First-principles data

| Compound | Symmetry | Method | Lowest optical phonon at the zone centre (negative if imaginary) [cm⁻¹] |
|---|---|---|---|
| Nb3TiMo4 | P4/mmm | HSEsol | 41.82 |